Computed values

## aniline adsorbed on TiN(111), with a full layer of O in the places of the next N, coverage 1.08 per nm², intact
r2SCAN+rVV10 results
remark: an idealized termination; a bond of the surface opens
shortest interfacial C-Ti bond, adsorbate C to substrate Ti: 2.45 Å
shortest N-H···O hydrogen bond length, from adsorbate H to acceptor O: 2.24 Å
largest change in C–N bond distance upon adsorption: -0.043 Å
largest C-C bond length change, adsorbed minus free molecule: 0.018 Å